Computed values

Compound, System, Theory, Remark, Solute segregation energy to the energetically preferred site from a substitutional site in bulk RhAl (negative if bound) [eV]
Mn substituting for Al at the Σ3 (112)[1-10] symmetric tilt grain boundary in CsCl-type RhAl, one solute atom per 0.87 nm², r²SCAN, not checked against measurements, -0.04